[r²SCAN] Si-substituted Cu site at the metastable Al-terminal θ-CuAl2(001)–N-terminal WC-type TaN(0001) coincidence-lattice interface, solute at an Cu site, 2.6 Å from the interface plane, 1.08 nm² of interface per solute atom, matching 3:15 surface unit cells, rotated 15°, TaN at 0.1% and -3.7% strain (remark: not checked against measurements; an idealized interface, with no sites tried inside the TaN; the clean interface may be only metastable; a lower structure may exist): segregation energy from a substitutional site in bulk CuAl2 (negative if bound) = -0.43 eV
[r²SCAN] Mo_Cu at the (112)[1-10] symmetric tilt grain boundary in θ-CuAl2, solute on the Cu site 0.2 Å away from the interface plane, boundary area of 0.83 nm² per solute atom (remark: not checked against measurements): segregation energy from a substitutional site in bulk CuAl2 (negative if bound) = -0.85 eV